| crystal | symmetry | case | method | remark | result |
|---|---|---|---|---|---|
| AlB2-type ScB2(10-11) surface | P6/mmm, #191 | 12.8 Å film | HSE06 | - | mean density of states in a window of roughly ±0.2 eV centred on EF 0.186 states/eV per atom |
| UBi2 | P4/nmm | - | HSE12 | not the ground state | net spin moment 0.69 μB/atom |
| gamma′-TiCo3 | - | Ge_Co, 1 in 24 | PBEsol | doubtful | substitutional energy -1.30 eV |
| antiperovskite Sr3SnO | Pm-3m, #221 | Si_Sn, 1 in 7 | r²SCAN | - | lattice parameter a 5.131 angstrom; average distance from the dopant site to its 12 nearest neighbors 3.596 angstrom; volumetric strain based on volume per atom -0.897 % |
| Zr2Ru2Ir3Rh | Fmmm | - | PBEsol | - | calculated electronic band gap 0.00 eV |
| Ba2Au3CuAs4 | C222 | Li substituting for Au (5-fold site), 1 in 9 | HSE06 | - | mean density of states in a window of roughly ±0.4 eV centred on EF 0.297 states/eV per atom |
| K5H3F2 | C2/m, #12 | - | r²SCAN | - | electron effective mass 0.99 m0 |
| ZrTi4Co(101) surface | P4/mmm, #123 | 11.4 Å film | EAM (force field) | - | surface energy per unit area 1.68 J m⁻² |
| Y2CBr2 | R-3m | - | rVV10 | - | volume 24.0 Å^3/atom |
| CaMgHg2Zn3S7 | Cm, #8 | - | vdW-DF2 | - | calculated electronic band gap 1.22 eV |
| Ca4Zn3In | I4/mmm | (100) surface, 10.4 Å film | HSE06 | - | E_vac − EF 3.19 eV |
| Y2CoZn | Fm-3m | neutral Co-on-Zn antisite, 32-atom cell | PBEsol+DMFT | - | max. long-lived d moment (PM state) 0.578 μB; maximum equal-time d-shell moment 1.541 μB |
| Ir10CoAu | C2/m | - | PET-OMat-S (machine-learned potential) | - | transverse sound velocity vt of the polycrystalline aggregate 2.748 km/s; Debye temperature derived from elastic moduli 373.3 K |
| Na2LiCoH6(110) surface | Fm-3m, #225 | 4.9 Å film | LDA | - | calculated electronic band gap 1.94 eV |
| TiS2 | I4/m, #87 | Va_S^{0} (site 2 of 2), 36-atom cell, S-rich | HSE06 | doubtful: it includes the strain energy of another functional's geometry | energy of formation 1.97 eV |
| L12 TaCo3 | Pm-3m, #221 | Cu_Co, 1 in 24 | PBEsol | - | substitutional energy 0.53 eV |
| RuCoCu2Al6(11-20) surface | P3m1, #156 | 4.1 Å film | PBEsol | - | E_vac − EF 4.48 eV |
| Nb4VC5 | C2/m, #12 | - | r²SCAN | - | min. internuclear distance 2.152 angstrom |
| Au2Ag8InSn | P-1, #2 | - | BLYP | doubtful: it includes the strain energy of another functional's geometry | E_form 0.11 eV per atom |
| Rb2CaZn2S4 | C2/m | - | SevenNet-0 (machine-learned potential) | - | E_form -1.26 eV per atom |
| TaMo3CN | Imm2 | (100) surface, 8.5 Å film | PBEsol | - | E_vac − EF 4.15 eV |
| ZrRu2Sn | P4/mmm | neutral Ru vacancy, 32-atom cell, from the pure elements | PET-OMat-S (machine-learned potential) | - | energy of formation 1.14 eV |
| ZrTiSe4 | - | ultrathin sheet | SCAN | - | CBM depth below vacuum 5.43 eV |
| Co2AgCu3 | P3m1, #156 | - | HISS | doubtful: the cells may be in different spin or electronic states, so their differences needn't come from the stated change | mean density of states in a window of roughly ±0.4 eV centred on EF 0.257 states/eV per atom; spin polarization near EF -13.84 %; maximum local spin moment 2.183 μB |